DFT results

compound & space group & case & functional & N(E_F) [states/(eV atom)] \\
\hline
ScAl3 & Pm-3m & randomly distributed Zr_Sc substitutional defects, defect-to-lattice-site ratio 12.0:100, corresponding to 48% of the scandium positions & DFT-PBEsol & 0.31 \\